1. In5Sb3S3 (Pmm2): PET-OMat-S (machine-learned potential) lowest optical phonon at the zone centre (negative if imaginary) -27.80 cm⁻¹